Computed values

According to PET-OMAD-S (machine-learned potential), MgWRh2 (P4/mmm) has a shear modulus (Hill average) of 88.94 GPa, a Young's modulus (Hill average) of 227.7 GPa, an elastic constant C11 of 327.9 GPa, an elastic constant C12 of 82.27 GPa, an elastic constant C13 of 135.6 GPa and an elastic constant C33 of 205.9 GPa.

According to r2SCAN meta-GGA, AgAlSeS (I212121) has a formation energy of -0.83 eV per atom.

According to PET-OMAD-S+D3(BJ) (machine-learned potential), Sn4TiS4Se6 (P3m1) has a volume of 21.9 Å³ per atom.

According to PET-OMat-S (machine-learned potential), monoclinic Cs2Au2Te5Se (C2) has a formation energy of -0.46 eV per atom.

According to HISS, tetragonal silver indium telluride AgInTe2 (I-42d) has a lowest optical phonon at the zone centre (negative if imaginary) of 34.37 cm⁻¹.

According to PET-OMAD-S (machine-learned potential), trigonal HgZn7S6Se2 (P3m1) has a bulk modulus of 70 GPa.

At the DFT (PBEsol) level, monoclinic lithium zinc thorium telluride Li2ZnThTe4 (P2/m) shows a lowest optical phonon at the zone centre (negative if imaginary) of -42.79 cm⁻¹.

According to MACE-MPA-0 (machine-learned potential), orthorhombic intermetallic Y2Au2Ga (Cmmm) has a shear modulus (Hill average) of 24.93 GPa, a Young's modulus (Hill average) of 67.02 GPa, a Poisson's ratio (Hill average) of 0.344, a longitudinal speed of sound in a polycrystal of 3.348 km/s, a transverse speed of sound in a polycrystal of 1.632 km/s and an elastic Debye temperature of 192.6 K.

At the r2SCAN meta-GGA level, triclinic magnesium bismuth oxide MgBi4O8 (P-1) shows a formation energy of -1.38 eV per atom.

According to r2SCAN meta-GGA, cubic rubidium sodium mercury fluoride Rb2NaHgF6 (Fm-3m) has a theoretical band gap of 0.00 eV.

At the PET-MAD-S 1.6 (machine-learned potential) level, rhombohedral ordered CdSe0.4Te0.6 (R3m) shows a formation energy of -0.64 eV per atom.

At the PET-OMat-S (machine-learned potential) level, ErSi2 (I41/amd) (remark: doubtful: it relaxed to a cell whose proportions differ from the given one's by over 8%; without LO-TO splitting) shows a highest zone-center phonon of 410 cm⁻¹.